With DFT-LDA, we obtain for Ti3S2Se4 (space group P3m1) (remark: doubtful: it includes the strain energy of another functional's geometry) a formation energy of -1.2 eV per atom.
With RPA@r2SCAN, we obtain for TaSi3C4 (space group P3m1) a formation energy of -0.1 eV per atom.
Calculations on Ge3Sn3S2Se4 (space group P-3m1) with HSE06 hybrid DFT (remark: doubtful: it includes the strain energy of another functional's geometry) yield a formation energy of -0.2 eV per atom.
With MS-B86bl, we obtain for InAlBP3 (space group Cm) (remark: doubtful: it includes the strain energy of another functional's geometry) a formation energy of -0.3 eV per atom.
Calculations on rubidium hexafluoroiridate(V) (space group R-3m) with DFT (PBEsol) yield a formation energy of -1.9 eV per atom.
Calculations on ordered CaAs0.25P2.75 (space group P1) with HSE06 hybrid DFT yield a formation energy of -0.6 eV per atom.
With r2SCAN meta-GGA, we obtain for nickel arsenic sulfide (space group Pmn21) a formation energy of -0.4 eV per atom.
Calculations on WGa (space group Cmcm) with r2SCAN meta-GGA yield a formation energy of 0.3 eV per atom.
Calculations on SnHg2MgTe4 (space group I-4) with SCAN (remark: doubtful: it includes the strain energy of another functional's geometry) yield a formation energy of -0.3 eV per atom.
With r2SCAN meta-GGA, we obtain for TaW2VP4 (space group P-6m2) a formation energy of -0.7 eV per atom.
With PET-OMat-S (machine-learned potential), we obtain for ordered Ga0.5Al0.5P (space group Pmn21) a formation energy of -0.5 eV per atom.
With r2SCAN+SOC, we obtain for RhSbSe (space group P213) a formation energy of -0.6 eV per atom.